{"formula": "trigonal V3MnCu2O8", "sg": "P31c, no. 159", "xc": "PBE+U", "net magnetic moment [μB per atom]": 0.57}
{"formula": "monoclinic Mo2WNb", "sg": "Pm, no. 6", "xc": "GGA-PBEsol", "density of states within about 0.2 eV of the Fermi level [states/eV per atom]": 0.440}
{"formula": "orthorhombic AlGaNP", "sg": "Pmm2, no. 25", "case": "+0.5% [100] uniaxial strain", "xc": "GGA-PBE", "longest distance from N to its first shell of neighbours [Å]": 2.094, "mean transverse strain [%]": -0.140}
{"formula": "tetragonal ScTlF4", "sg": "P4/mmm, no. 123", "case": "+2% [001] uniaxial strain", "xc": "GGA-PBEsol", "computed band gap [eV]": 4.37}